Simulation summary

crystal & system & functional & remark & maximum of the proposed path's energy profile (separately adsorbed products set to zero) [eV] & top of the proposed energy profile, with the gas-phase reactant as the zero of energy [eV] \\
\hline
reaction SiH4* → SiH3* + H* on Ru(0001) precovered with 1.3 hfac per nm² & 1.59 nm² cell, hfac: hexafluoroacetylacetonate & r2SCAN+rVV10//rev-vdW-DF2 & the same calculation in rev-vdW-DF2 missed its lab check on clean surfaces' barriers; no saddle, as the path falls straight to the products; a reactant or product has no intact minimum & 0.31 & -3.41 \\